Calculated properties

crystal	symmetry	case	functional	remark	surface energy [J/m²]
LiNi6Si4	P-6m2, No. 187	(21-31) surface, no spin	r²SCAN	-	1.76
A15 W3Si	-	(310) surface	r²SCAN	-	2.99
Sc4InN3	P63/mmc, No. 194	(0001) surface	r²SCAN	-	1.73
ordered Sn0.125Ge0.875	P-43m, No. 215	(211) surface	r2SCAN+rVV10	-	1.18
Li3Pd	Fm-3m	(311) surface	r²SCAN	perhaps lowered by a distortion	0.73
MgZn2Te3	Cc	(101) surface	r²SCAN	-	0.33
AlB2-type MnB2	-	(10-11) surface	r²SCAN	-	1.74
TaRh	P4/mmm, No. 123	(112) surface	r²SCAN	-	2.64
cubic perovskite ScRh3B	-	(110) surface	r²SCAN	-	2.27
Fe5Pt4	I4/mmm, No. 139	(101) surface	r²SCAN	-	2.07
Ti2Ni2Ga	P42/mnm, No. 136	(110) surface, no spin	r²SCAN	-	2.17
VAlB	Cmcm, No. 63	(010) surface	r²SCAN	-	1.40
AgCuZnSnTe4	I-4, No. 82	(123) surface	r²SCAN	-	0.37
Ta4CoBe	P4/mcc, No. 124	(001) surface, no spin	r²SCAN	-	2.95
BaY2O2	I4/mmm, No. 139	(107) surface	r2SCAN+rVV10	-	0.81
Nd3GaC3	P63/m, No. 176	(0001) surface	r2SCAN+D4	-	0.93
NiGa15Bi8P8	C2, No. 5	(20-1) surface	r2SCAN+rVV10	-	0.86
TiNbOs	Cmcm, No. 63	(131) surface	r²SCAN	-	2.71
Li3CuF6	R-3, No. 148	(21-34) surface	r2SCAN+U+rVV10	-	0.76
HfMo2	P63/mmc	(11-20) surface	r²SCAN	-	2.90
Sr2CuN2	I4/mmm	(110) surface	r2SCAN+rVV10	-	0.75
Ba5Nb2O10	Cmc21, No. 36	(130) surface	r²SCAN	-	0.74
Ca5Al2Si3O14	C2/c, No. 15	(10-1) surface	r²SCAN	may be polar	1.29
Mg5Al2	Ibam	(130) surface	r²SCAN	-	0.73
MgCdTe2	P-4m2	(001) surface	r2SCAN+rVV10	-	0.46
Tl3GeTe3	P-1, No. 2	(1-10) surface	r2SCAN+rVV10	-	0.28
K2ZnSiTe4	I-42m, No. 121	(100) surface	r²SCAN	-	0.22
TbMn4Al8	I4/mmm, No. 139	(001) surface	r²SCAN	-	1.72
HfNb5C4	C2/m, No. 12	(11-2) surface	r²SCAN	-	2.14
LaIn7Se20	Cm	(010) surface	r2SCAN+rVV10	-	0.53
Mn6AlGe	C2/m	(001) surface	r²SCAN	-	1.65
MgCu2Ge2	I4/mmm, No. 139	(112) surface	r²SCAN	-	0.81